Calculated properties

* monoclinic HfO$_{2}$($\bar{1}$11) hydroxylated to 2.3 bridged and 2.3 terminal OH groups/nm², surface Hf atom (bonded to 7 O; 1.8 Å below the adsorbate-free surface's top heavy atom) beside reacted EtCOOH (split into C3H5O2 (on Hf) and H (on O)), surface coverage 0.76 nm⁻²: r²SCAN+rVV10 (remark: other products may be lower) shortest bond length Hf-O 2.05 Å, longest bond length Hf-O 2.28 Å